regular Hf atom (as a self-trapping site) near the interface of La-doped HfO2/SiO2 on Si(001), 0.7 Å into the amorphous HfO2 from interface 2, the first interface of SiO2 with HfO2, at a site bonded to 5 O, Fermi level at the VBM of Si | HSE06 (remark: one site in one model; not checked against measurements) | formation energy from the neutral site as built (charge 0) 0.00 eV
regular O atom (as a self-trapping site) near the interface of amorphous HfO2 on amorphous SiO2, 0.6 Å into the amorphous HfO2 from interface 2, at a site bonded to 1 Hf + 1 Si, Fermi level at the VBM of amorphous HfO2 | HSE06 (remark: one site in one model; not checked against measurements) | formation energy from the neutral site as built (charge +1) -0.21 eV | formation energy from the neutral site as built (charge 0) 0.00 eV